Computed values

When In$_{\mathrm{Cd}}$ (site 1 of 5) in Cd$_{5}$S$_{3}$Se$_{2}$ (R3m, No. 160) (In doping level: 6.67%) is calculated with TPSS (remark: doubtful: the moment doesn't fit the electron count, so bands are partly filled on this k-mesh), the total spin moment per cell is 0.706 μB and the maximum local spin moment is 0.111 μB.

We ran PBE on ScNbO$_{4}$ (Cmc2$_{1}$, No. 36) and found that its enthalpy of formation is -3.0 eV atom⁻¹.

We ran rev-vdW-DF2 on a sheet of Sc$_{2}$Ge$_{2}$S$_{5}$ (P$\bar{3}$m1, No. 164) (1-layer) and found that its cleavage energy is 0.3 J/m^2.

We ran PBE on Cs$_{2}$Ni$_{3}$Se$_{4}$(110) (Fmmm, No. 69) (10.8 Å thick layer) and found that its surface energy σ is 0.6 J/m^2.

We ran PBEsol on PtCu$_{2}$(100) (I4/mmm, No. 139) (6.9 Å thick layer) and found that its mean density of states in a window of roughly ±0.2 eV centred on E$_{F}$ is 0.486 states/eV per atom.

When Sb$_{2}$SeTe$_{2}$ (P2$_{1}$/m, No. 11) is calculated with PBE, the direction-averaged hole mass m$_{h}$ (harmonic mean) is 0.194 m0, the shear modulus (VRH average) is 10.15 GPa, the polycrystalline Young's modulus (Hill) is 24.56 GPa, the ν$_{H}$ is 0.210, the polycrystalline P-wave velocity is 2.185 km s⁻¹ and the transverse acoustic velocity v$_{T}$ in polycrystalline form is 1.324 km s⁻¹.

We ran rigid-ion Morse (force field) on natisite-type Li$_{2}$TiSiO$_{5}$ (remark: doubtful: it relaxed to a cell whose proportions differ from the given one's by over 8%) and found that its volume is 10 A^3/atom.

We ran SCAN on a (001) film of SiO$_{2}$ (thickness ~9 Å, S replacing the outermost O atoms) and found that its ionisation energy is 7.4 eV.

When Sb$_{\mathrm{Nb}}$ in Nb$_{2}$CN (R$\bar{3}$m, No. 166) (1 of 14 replaced) is calculated with MACE-MPA-0 (machine-learned potential), the ΔE$_{sub}$ is 5.0 eV.

When Ti$_{3}$PtSi$_{4}$ (Pm, No. 6) is calculated with PBE, the mean density of states in a window of roughly ±0.4 eV centred on E$_{F}$ is 0.621 states/eV per atom.

We ran rev-vdW-DF2 on neutral Va$_{\mathrm{S}}$ (next to 3 Sn) in SnPtS$_{2}$Se$_{2}$ (P3m1, No. 156) (24-atom supercell) and found that its average outward breathing displacement of the defect's nearest neighbours is 0.023 Å and its max. displacement of host atoms is 0.603 Å.

When Bi$_{2}$Te$_{3}$ (R$\bar{3}$m, No. 166) is calculated with HSE06, the computed direct band gap is 0.553 eV. As measured, it has a smallest direct gap of 0.18 eV.

When Ge$_{\mathrm{Sb}}$ (site 2 of 3) in InGa$_{5}$As$_{3}$Sb$_{3}$ (P3m1, No. 156) (1 of 9 replaced) is calculated with MACE-MPA-0 (machine-learned potential), the ΔE$_{sub}$ is 0.4 eV.

We ran PBEsol on Ta$_{2}$NbC$_{3}$ (Immm, No. 71) and found that its lattice parameter a is 3.140 Å, its lattice parameter b is 4.445 Å, its lattice constant c is 9.429 Å, its ρ is 12.39 g/cm^3, its ⟨d$_{NN}$⟩ is 2.215 Å and its closest atom–atom distance is 2.212 Å.

We ran HSE06@PBE on rhombohedral LiNbO$_{3}$(11$\bar{2}$0) (R3c, No. 161) (5.1 Å thick layer) and found that its ionisation energy is 7.5 eV.

We ran r2SCAN on CaMnBi$_{2}$(100) (P4/nmm, No. 129) (4.5 Å thick layer) (remark: not the ground state) and found that its mean density of states in a window of roughly ±0.2 eV centred on E$_{F}$ is 0.498 states/eV per atom and its maximum local spin moment is 3.954 μB.